First-principles data

scandium trialuminide (Al₃Sc) (space group Pm3̄m), Nb substituting for Sc at the (111) antiphase boundary, with a shift of 1/2[1-10], relative to its site in the bulk by PBEsol on rescaled r2SCAN geometries (VASP) (remark: not checked against measurements; the reference site may not be converged) => site energy (1.2 Å from the fault's middle, beside 11 Al and 1 Sc) -0.402 eV, site energy (3.5 Å from the fault's middle, beside 12 Al) -0.093 eV
iridium (Ir) (space group Fm3̄m), Cu impurity on the (111) surface, unreconstructed, with the B step (close-packed, with a triangular microfacet), on the vicinal (332) surface with terraces 12.5 Å wide, one Cu per 8.1 Å of step, relative to Cu in place of a top-layer Ir atom in the terrace's middle by RPBE on rescaled PBEsol geometries (remark: not checked against measurements) => site energy (in place of a step-edge Ir atom) -0.42 eV, site energy (in place of a top-layer Ir atom at the step's foot) 0.42 eV, site energy (attached to the step as an adatom, with the extra Ir atom at the bulk's energy) -0.31 eV, site energy (as an adatom on the terrace, with the extra Ir atom at the bulk's energy) 0.16 eV